Calculated properties

| crystal | symmetry | functional | result |
|---|---|---|---|
| monoclinic HgInPb | C2/m | r²SCAN | volume 29 Å^3/atom |
| ZnWSe4 | Pnc2 | r²SCAN | average DOS within approximately ±0.4 eV of the Fermi level 0.365 states/eV per atom |